First-principles data

crystal & functional & remark & result \\
\hline
isolated Al adatom at a close-packed step of the Al(100) surface & r²SCAN+rVV10 & - & minimum Al distance at the step's foot 2.71 Å; magnitude of the Hirshfeld-partitioned spin moment at the step foot 0.00 μB \\
isolated Cu adatom on Mo(110) with 25% Al in the top layer & r²SCAN+rVV10 & the added element's arrangement is assumed & distance to the closest Al atom at the transition state for the easiest surface hop 2.37 Å; transition-state height above the clean surface's topmost atom, for the lowest-barrier hop 1.80 Å; Bader charge at the transition state for the most favourable hop -0.49 e; adatom spin moment magnitude (Hirshfeld) at the lowest-barrier hopping saddle point 0.00 μB \\